Calculated properties

With r²SCAN+rVV10, we obtain for SnZn3Cs2As4 (C222) an elastic constant C44 of 14.3 GPa, an elastic constant C55 of 32.1 GPa and an elastic constant C66 of 14.5 GPa.